DFT results

amorphous HfO2 between TaN(001) electrodes with 4.8 more O per nm², O atom (bonded to 2 Hf at 2.01 to 2.18 Å and 1 Ta at 2.03 Å; 2.2 Å from the defect's centre; 2.1 Å into the amorphous HfO2 from the electrode's outer plane) at interstitial H (1.8 Å into the amorphous HfO2 from the electrode's outer plane) in a stack / LAK ΔSCF on r²SCAN geometries (remark: atoms' shifts narrowly missed their lab check; one small model of the interface; the stack has a lower, rebuilt form; the shift's zero is unsure by a few tenths of an eV) / O 1s binding energy minus its average over sites 3 to 5.5 Å from the metal in amorphous HfO₂ without the defect -0.80 eV